Computed values

amorphous In-Ga-Zn-O (In:Ga:Zn = 5:1:3), O atom (bonded to 1 In, 1 Ga and 2 Zn; 2.89 Å from the defect) at an O vacancy (charge 0; the missing O was bonded to 2 In and 2 Zn; nearest metals Zn at 1.7 Å, Zn at 1.8 Å, In at 2.4 Å, In at 2.7 Å and Zn at 2.7 Å)
functional: r2SCAN
remark: not checked against measurements; a learned potential made the glass; with the core hole its sign may differ
initial-state O 1s binding-energy shift (relative to its element's mean in the defect-free film): 0.36 eV
initial-state O 1s binding-energy shift (relative to the same atom without the defect): 0.11 eV